Calculated properties

[DFT-r2SCAN] hexagonal Ba2NiRuO6 (space group P63/mmc, #194): total magnetic moment per atom = 0.00 μB per atom
[DFT-r2SCAN] ZnGaPS (space group R3m): total magnetic moment per atom = 0.00 μB per atom
[r²SCAN+rVV10] monoclinic Ag2HgGeSe3S (space group Cm, #8): total magnetic moment per atom = 0.00 μB per atom
[r²SCAN+rVV10] antifluorite dicalcium germanide: total magnetic moment per atom = 0.00 μB per atom
[r²SCAN+U] rhombohedral LiCuV2O6 (space group R3, #146): total magnetic moment per atom = 0.00 μB per atom
[DFT-r2SCAN] tetragonal Fe5Ni4 (space group I4/mmm, #139): total magnetic moment per atom = 1.87 μB per atom
[DFT-PBEsol] cubic Ni3ZnC (space group Pm-3m, #221): total magnetic moment per atom = 0.00 μB per atom
[DFT-r2SCAN] orthorhombic Pr2Cd5 (space group Ibam, #72) (remark: 4f moments left out): total magnetic moment per atom = 0.00 μB per atom
[DFT-r2SCAN] tetragonal Sc2Co (space group I4/mcm, #140): total magnetic moment per atom = 0.00 μB per atom
[DFT-r2SCAN] Sc5Ru (space group Cmmm): total magnetic moment per atom = 0.00 μB per atom
[DFT-r2SCAN] Li2SrSiTe4 (space group I-42m): total magnetic moment per atom = 0.00 μB per atom
[DFT-r2SCAN] Li3LuP2 (space group P-3m1): total magnetic moment per atom = 0.00 μB per atom